Computed values

NbWMo₂S₈ [Cm, No. 8], uniaxially strained by -2.4% along [010] by PBE+D3(BJ) → volume 17.1 Å³ per atom
GaN [P6̄m2, No. 187] by rev-vdW-DF2 (remark: doubtful) → hole mass (harmonic mean over directions) 1.808 m_e [lab value: GaN (wurtzite, P63mc): hole mass 0.8 m_e]
Ge3N4 [I-43d], -1.5% biaxial strain in the (111) plane by PBEsol → energy relative to the unstrained cell 7.155 meV/atom, mean in-plane stress, positive in tension -6.877 GPa
tetragonal PbTiO3 [P4mm] by PBE → lowest optical phonon at the zone centre (negative if imaginary) 93.54 cm⁻¹